Formula	Symmetry	Case	Method	Result	observed
N₁₅Ti₁₀W₃	No. 193	spin-paired calculation	r2SCAN meta-GGA	crystallographic density Dx 7.37 g/cc; E_coh 6.67 eV/atom; electronic DOS g(EF) 0.24 per eV per atom	-
BiCu₅Y₂	No. 166	-	r2SCAN meta-GGA	crystallographic density Dx 7.68 g/cc; energy above the convex hull of competing phases 62 meV atom⁻¹; E_coh 4.11 eV/atom; electronic DOS g(EF) 0.40 per eV per atom	-
FeLaMoO₆Sr	No. 11	-	r2SCAN+U	crystallographic density Dx 6.26 g/cc; energy above the convex hull of competing phases 22 meV atom⁻¹	-
BCo₈	No. 225	-	r2SCAN meta-GGA	crystallographic density Dx 8.59 g/cc; energy above the convex hull of competing phases 174 meV atom⁻¹; E_coh 4.78 eV/atom; electronic DOS g(EF) 0.61 per eV per atom	-
hexagonal FeO₃Y	No. 185	-	r2SCAN meta-GGA	crystallographic density Dx 5.14 g/cc; energy above the convex hull of competing phases 20 meV atom⁻¹; E_coh 6.25 eV/atom	FeO3Y (perovskite, Pnma): density 5.667 g/cm³ (from unit-cell volume)
GeSe	No. 31	-	optB86b-vdW	crystallographic density Dx 5.55 g/cc; energy above the convex hull of competing phases -89 meV atom⁻¹	GeSe (orthorhombic, Pnma): density 5.52 g/cm³
Ca2Fe2TaN5	Cmc21	-	r2SCAN meta-GGA	crystallographic density Dx 5.32 g/cc; energy above the convex hull of competing phases 41 meV atom⁻¹; E_coh 5.45 eV/atom	-
Fe₂MnS₄	No. 82	-	r2SCAN meta-GGA	crystallographic density Dx 3.28 g/cc; E_coh 4.15 eV/atom	-
Mn₂Pd	No. 227	-	r2SCAN meta-GGA	crystallographic density Dx 8.12 g/cc; energy above the convex hull of competing phases 338 meV atom⁻¹; E_coh 3.55 eV/atom; electronic DOS g(EF) 0.65 per eV per atom	-
MnNiSi₂Y₂	No. 11	-	r2SCAN meta-GGA	crystallographic density Dx 5.34 g/cc; energy above the convex hull of competing phases 15 meV atom⁻¹; E_coh 4.98 eV/atom; electronic DOS g(EF) 0.40 per eV per atom	-
La₂Ni₂Se₅	No. 5	-	r2SCAN+rVV10	crystallographic density Dx 6.78 g/cc; energy above the convex hull of competing phases 134 meV atom⁻¹; E_coh 4.87 eV/atom; electronic DOS g(EF) 0.33 per eV per atom	-
MnS₆WZn₂	No. 1	-	r2SCAN+rVV10	crystallographic density Dx 5.00 g/cc; energy above the convex hull of competing phases 67 meV atom⁻¹; E_coh 4.21 eV/atom; electronic DOS g(EF) 0.08 per eV per atom	-
Br₅Ga₃	No. 12	-	r2SCAN+rVV10	crystallographic density Dx 4.13 g/cc; energy above the convex hull of competing phases 18 meV atom⁻¹; E_coh 2.83 eV/atom	-
CuIrO₃	No. 10	-	r2SCAN meta-GGA	crystallographic density Dx 9.00 g/cc; energy above the convex hull of competing phases 82 meV atom⁻¹; E_coh 4.70 eV/atom; electronic DOS g(EF) 0.34 per eV per atom	-
AlFe₅	No. 65	-	r2SCAN meta-GGA	crystallographic density Dx 7.07 g/cc; energy above the convex hull of competing phases 20 meV atom⁻¹; E_coh 4.60 eV/atom; electronic DOS g(EF) 0.68 per eV per atom	-
Zn3AlAs3	C2221	-	r2SCAN+rVV10	crystallographic density Dx 5.17 g/cc; energy above the convex hull of competing phases 58 meV atom⁻¹; E_coh 2.83 eV/atom	-
ordered ScZr₄.₅Ti₀.₅B₁₂	No. 191	-	r2SCAN meta-GGA	crystallographic density Dx 5.56 g/cc; energy above the convex hull of competing phases 6 meV atom⁻¹; E_coh 6.95 eV/atom; electronic DOS g(EF) 0.11 per eV per atom	-
La2Ge2VN5	C2/c	-	r2SCAN meta-GGA	crystallographic density Dx 5.49 g/cc; energy above the convex hull of competing phases 121 meV atom⁻¹; E_coh 5.39 eV/atom	-
Li₅NbO₄	No. 11	-	r2SCAN meta-GGA	crystallographic density Dx 3.60 g/cc; energy above the convex hull of competing phases 54 meV atom⁻¹; E_coh 4.75 eV/atom	-
Mn3WO6	Pc	-	r2SCAN+U	crystallographic density Dx 6.63 g/cc; energy above the convex hull of competing phases 22 meV atom⁻¹	-
GeHf₂N₄	No. 11	-	r2SCAN meta-GGA	crystallographic density Dx 9.25 g/cc; energy above the convex hull of competing phases -7 meV atom⁻¹; E_coh 6.42 eV/atom	-
FePdAs3Se	P21	-	GGA-PBEsol	crystallographic density Dx 7.78 g/cc; energy above the convex hull of competing phases 63 meV atom⁻¹; electronic DOS g(EF) 0.50 per eV per atom	-
Cs₂Si₄Sr	No. 146	-	r2SCAN meta-GGA	crystallographic density Dx 3.25 g/cc; energy above the convex hull of competing phases 41 meV atom⁻¹; E_coh 3.36 eV/atom	-
NaScTe2	P63/mmc	-	r2SCAN+rVV10	crystallographic density Dx 4.64 g/cc; E_coh 3.97 eV/atom	-
O₅Sc₂Sn	No. 15	-	r2SCAN+rVV10	crystallographic density Dx 4.94 g/cc; energy above the convex hull of competing phases 39 meV atom⁻¹; E_coh 6.41 eV/atom	-
Al₂HfS₅	No. 164	-	r2SCAN+rVV10	crystallographic density Dx 3.95 g/cc; energy above the convex hull of competing phases 34 meV atom⁻¹; E_coh 5.13 eV/atom; electronic DOS g(EF) 0.10 per eV per atom	-
Cu₂O₄Ti	No. 15	-	r2SCAN+U+rVV10	crystallographic density Dx 5.15 g/cc; energy above the convex hull of competing phases 54 meV atom⁻¹	-
SrCuS2O6	P21/m	-	r2SCAN meta-GGA	crystallographic density Dx 3.33 g/cc; E_coh 4.55 eV/atom	-
Al₄F₁₆O₄	No. 6	-	r2SCAN+rVV10	crystallographic density Dx 2.81 g/cc; energy above the convex hull of competing phases 34 meV atom⁻¹; E_coh 4.30 eV/atom	-
BaPt₅Sr₃	No. 36	-	r2SCAN meta-GGA	crystallographic density Dx 9.89 g/cc; energy above the convex hull of competing phases 28 meV atom⁻¹; E_coh 4.88 eV/atom; electronic DOS g(EF) 0.31 per eV per atom	-
Be₂Cu₂GeO₅	No. 36	-	r2SCAN meta-GGA	crystallographic density Dx 5.17 g/cc; energy above the convex hull of competing phases 249 meV atom⁻¹; E_coh 5.00 eV/atom	-
Cr₂OSe₄Si	No. 156	-	r2SCAN+rVV10	crystallographic density Dx 4.55 g/cc; energy above the convex hull of competing phases 51 meV atom⁻¹; E_coh 4.38 eV/atom; electronic DOS g(EF) 0.02 per eV per atom	-